* trigonal MoNiP8 [P-31c], free carriers (electrons): r2SCAN + SOC (remark: The undoped crystal's own electrons and holes change the coefficient by 10 μV/K or more up to 10²⁰ per cm³ at 300 K, up to 10²¹ at 600 K and up to 10²¹ at 900 K, and the second set's often at heavier doping and lower temperature too. Those values, of which some even have their sign reversed, hang on the overlap, and on giving electrons and holes the same relaxation time. r2SCAN can close a real gap. HSE06 gives these bands no gap) Seebeck coefficient at 900 K (doping 1e+18 per cm³) 15 μV/K, Seebeck coefficient at 900 K (doping 1e+19 per cm³) 14 μV/K, Seebeck coefficient at 900 K (doping 1e+20 per cm³) 9 μV/K, Seebeck coefficient at 900 K (doping 1e+21 per cm³) -30 μV/K
* rhombohedral thallium bismuth ditelluride (TlBiTe2) [R-3m], free carriers (electrons): HSE06 + SOC Seebeck coefficient at 900 K (doping 1e+18 per cm³) -7 μV/K, Seebeck coefficient at 900 K (doping 1e+19 per cm³) -46 μV/K, Seebeck coefficient at 900 K (doping 1e+20 per cm³) -158 μV/K, Seebeck coefficient at 900 K (doping 1e+21 per cm³) -78 μV/K
* monoclinic CuP3O8 [C2/m], free carriers (electrons): r2SCAN + SOC Seebeck coefficient at 900 K (doping 1e+18 per cm³) -594 μV/K, Seebeck coefficient at 900 K (doping 1e+19 per cm³) -396 μV/K, Seebeck coefficient at 900 K (doping 1e+20 per cm³) -210 μV/K, Seebeck coefficient at 900 K (doping 1e+21 per cm³) -91 μV/K
* rhombohedral Cu3VTe3Se [R3m], mobile holes (h⁺): r2SCAN + SOC (remark: The undoped crystal's own electrons and holes change the coefficient by 10 μV/K or more up to 10¹⁸ per cm³ at 600 K and up to 10¹⁹ at 900 K, and the second set's often at heavier doping and lower temperature too. Those values hang on the gap, and on giving electrons and holes the same relaxation time. r2SCAN usually makes a gap too narrow. HSE06 gives these bands a gap of 1.03 eV) Seebeck coefficient at 900 K (doping 1e+18 per cm³) 282 μV/K, Seebeck coefficient at 900 K (doping 1e+19 per cm³) 330 μV/K, Seebeck coefficient at 900 K (doping 1e+20 per cm³) 234 μV/K, Seebeck coefficient at 900 K (doping 1e+21 per cm³) 114 μV/K
* tetragonal thorium oxide sulfide (ThOS) [P4/nmm], mobile holes (h⁺): HSE06 + SOC Seebeck coefficient at 900 K (doping 1e+18 per cm³) 646 μV/K, Seebeck coefficient at 900 K (doping 1e+19 per cm³) 448 μV/K, Seebeck coefficient at 900 K (doping 1e+20 per cm³) 255 μV/K, Seebeck coefficient at 900 K (doping 1e+21 per cm³) 101 μV/K
* orthorhombic dilithium metasilicate (Li2SiO3) [Cmc21], mobile holes (h⁺): HSE06 + SOC Seebeck coefficient at 900 K (doping 1e+18 per cm³) 831 μV/K, Seebeck coefficient at 900 K (doping 1e+19 per cm³) 633 μV/K, Seebeck coefficient at 900 K (doping 1e+20 per cm³) 435 μV/K, Seebeck coefficient at 900 K (doping 1e+21 per cm³) 240 μV/K
* hexagonal ThRh2 [P63/mmc], free carriers (electrons): r2SCAN + SOC (remark: The undoped crystal's own electrons and holes change the coefficient by 10 μV/K or more up to 10²¹ per cm³ at 300 K, up to 10²¹ at 600 K and up to 10²¹ at 900 K, and the second set's often at heavier doping and lower temperature too. Those values hang on the overlap, and on giving electrons and holes the same relaxation time. HSE06 gives these bands no gap) Seebeck coefficient at 900 K (doping 1e+18 per cm³) -6 μV/K, Seebeck coefficient at 900 K (doping 1e+19 per cm³) -6 μV/K, Seebeck coefficient at 900 K (doping 1e+20 per cm³) -8 μV/K, Seebeck coefficient at 900 K (doping 1e+21 per cm³) -24 μV/K
* orthorhombic LaAsTe [Pnma], mobile holes (h⁺): HSE06 + SOC Seebeck coefficient at 900 K (doping 1e+18 per cm³) 5 μV/K, Seebeck coefficient at 900 K (doping 1e+19 per cm³) 187 μV/K, Seebeck coefficient at 900 K (doping 1e+20 per cm³) 229 μV/K, Seebeck coefficient at 900 K (doping 1e+21 per cm³) 66 μV/K